Simulation summary

Cs2IBr3F2 (space group I4mm, #107) by r2SCAN => ΔE_mix vs. P4/mmm CsI2F and P4/mmm CsBr2F -25.44 meV per atom